DFT results

NiAs-type SnCu (#194), +4.5% shear deformation between [0001] and [11-20] / optB88-vdW (remark: without LO-TO splitting) / highest phonon wavenumber at q = 0 (without LO–TO splitting) 193 cm⁻¹